When a Ru substitutional on Nb in orthorhombic Nb2BaO6 (space group No. 55) (1 in 8) is calculated with DFT-PBEsol, the net spin moment of the cell is 3 μB and the largest spin moment on one atom is 1.520 μB.

We ran DFT (LDA) on a K substitutional on Hf in hafnon (HfSiO4) (1 in 8) and found that its net spin moment of the cell is 2.93 μB and its largest spin moment on one atom is 0.162 μB.

We ran optB88-vdW on a Co substitutional on Cu in tetragonal Cu2CaO2 (space group No. 141) (25% Co) and found that its net spin moment of the cell is 2 μB and its largest spin moment on one atom is 1.786 μB.

We ran r2SCAN+rVV10 on a Cu substitutional on Sn in orthorhombic SnCd2O4 (1 in 4) and found that its net spin moment of the cell is 1 μB and its largest spin moment on one atom is 0.469 μB.

We ran DFT-r2SCAN on a Ge substitutional on W in χ-Co3W (1 in 6) (remark: doubtful) and found that its net spin moment of the cell is 8.483 μB.

When a Mn substitutional on Li (12-fold site) in rhombohedral PtLi8O6 (space group No. 148) (6.25% Mn) is calculated with DFT-r2SCAN, the net spin moment of the cell is 4 μB and the largest spin moment on one atom is 3.293 μB.

When a Se substitutional on F in rutile MgF2 (space group No. 136) (under -1% of biaxial strain in the (001) plane, 1 in 16) is calculated with DFT-r2SCAN, the net spin moment of the cell is 1 μB and the largest spin moment on one atom is 0.529 μB.

We ran optB86b-vdW on a neutral Na antisite on the Pd site in a sheet of PdNa2Cl6 (36-atom cell) and found that its net spin moment of the cell is 3 μB and its largest spin moment on one atom is 0.297 μB.

We ran DFT-r2SCAN on a Cd substitutional on Cu in a sheet of CuC4N2H4Cl2 (1 in 4) (remark: doubtful: two programs disagree under PBEsol) and found that its net spin moment of the cell is 3 μB and its largest spin moment on one atom is 0.622 μB.

We ran SOGGA on a Na substitutional on Sr in cubic OsSr2H6 (space group No. 225) (1 in 8) and found that its net spin moment of the cell is 1 μB and its largest spin moment on one atom is 0.232 μB.

When a neutral P antisite on the In site (site 1 of 3) in orthorhombic AlIn7P8 (space group No. 42) (32-atom cell) is calculated with AM05, the net spin moment of the cell is 0.000 μB and the largest spin moment on one atom is 0.000 μB.

When a Si substitutional on N (site 2 of 2) in tetragonal Mg2SrN2 (space group No. 99) (1 in 16) is calculated with LAK, the net spin moment of the cell is 1 μB and the largest spin moment on one atom is 0.187 μB.

We ran DFT-HSE06 on a neutral interstitial Li atom in trigonal Al4GaIn3N8 (space group No. 156) (48-atom cell) (remark: doubtful) and found that its net spin moment of the cell is 0.500 μB and its largest spin moment on one atom is 0.031 μB.

We ran DFT-r2SCAN on monoclinic Mg12CSe11 (space group No. 9) (middle pair) and found that its net spin moment of the cell is 4 μB and its largest spin moment on one atom is 1.217 μB.

When a neutral S antisite on the Cl site in monoclinic Mn2SCl2 (space group No. 12) (30-atom cell) is calculated with rVV10, the net spin moment of the cell is 1 μB and the largest spin moment on one atom is 4.317 μB.

We ran DFT-r2SCAN on Cs substituting for Ba (10-fold site) in Ba4Al5 (space group P63/mmc) (1 in 16) (remark: doubtful: the run may have ended in a false, metastable or unconverged electronic or spin state) and found that its net spin moment of the cell is 0.124 μB.

We ran r2SCAN+D3(BJ) on a neutral vanadium monovacancy in monoclinic V2MgCl6 (space group No. 12) (27-atom cell) (remark: not the ground state) and found that its net spin moment of the cell is 13 μB and its largest spin moment on one atom is 2.525 μB.

When a Cr substitutional on Pb (6-fold site) in minium (Pb3O4) (1 in 12) is calculated with MS1, the net spin moment of the cell is 2 μB and the largest spin moment on one atom is 1.972 μB.

We ran optB88-vdW+U+SOC on a Ni substitutional on Bi (next to 3 S) in sulphotsumoite (Bi3Te2S) (1 in 18) (remark: doubtful: the moment doesn't fit the electron count, so bands are partly filled on this k-mesh) and found that its net spin moment of the cell is 1.7 μB, its largest spin moment on one atom is 1.507 μB and its largest orbital moment on one atom, in size is 0.153 μB.

When a neutral Cu interstitial in KB2SbO6 (space group R-3) (40-atom cell) is calculated with BEEF-vdW (remark: doubtful: the moment doesn't fit the electron count, so bands are partly filled on this k-mesh), the net spin moment of the cell is 0.552 μB and the largest spin moment on one atom is 0.068 μB.

We ran DFT-r2SCAN on a neutral Al monovacancy in cubic NbAlMg4O8 (space group No. 216) (56-atom cell) and found that its net spin moment of the cell is 3 μB and its largest spin moment on one atom is 0.607 μB.

We ran DFT-r2SCAN on a Nb substitutional on Cd in orthorhombic CdCu2SiS4 (space group No. 31) (1 in 4) and found that its net spin moment of the cell is 1 μB and its largest spin moment on one atom is 0.653 μB.

We ran DFT-PBEsol on Ti substituting for Bi in BiInO3 (space group R3c) (1 in 8) and found that its net spin moment of the cell is 1 μB and its largest spin moment on one atom is 0.545 μB.

When a neutral Zn monovacancy (site 3 of 3) in monoclinic Zn3CdMg3O7 (space group No. 8) (28-atom cell) is calculated with TASK, the net spin moment of the cell is 1.998 μB and the largest spin moment on one atom is 0.445 μB.

We ran r2SCAN+D3(BJ)-ATM on an O substitutional on F (3-fold site) in monoclinic LuRb3F6 (space group No. 12) (1 in 18) and found that its net spin moment of the cell is 1 μB and its largest spin moment on one atom is 0.882 μB.

We ran vdW-DF-C09 on a neutral Sn monovacancy in rhombohedral Sn2Co2CuAg3 (space group No. 166) (32-atom cell) (remark: doubtful) and found that its net spin moment of the cell is 5.164 μB.

When Cl substituting for S in BaCoSO (space group P21/m) (1 in 8) is calculated with r2SCAN+rVV10, the net spin moment of the cell is 1 μB and the largest spin moment on one atom is 2.265 μB.

We ran DFT-PBEsol on an Al substitutional on Mg in cubic MgO2 (1 in 16) and found that its net spin moment of the cell is 1 μB and its largest spin moment on one atom is 0.065 μB.

We ran DFT-PBEsol on a N substitutional on O in tetragonal AuO (space group No. 88) (1 in 16) and found that its net spin moment of the cell is 1 μB and its largest spin moment on one atom is 0.500 μB.

We ran DFT (LDA) on a neutral Ca monovacancy (site 5 of 5) in monoclinic MnCa5P4 (space group No. 8) (30-atom cell) (remark: not the ground state) and found that its net spin moment of the cell is 13 μB and its largest spin moment on one atom is 3.874 μB.

We ran DFT-PBEsol on an In substitutional on vanadium in rhombohedral VBaF6 (space group No. 166) (12.5% In) and found that its net spin moment of the cell is 6 μB and its largest spin moment on one atom is 0.706 μB.

We ran DFT-r2SCAN on a Sb substitutional on Se in a sheet of Ga4TeSeS2 (1 in 4) and found that its net spin moment of the cell is 1 μB and its largest spin moment on one atom is 0.217 μB.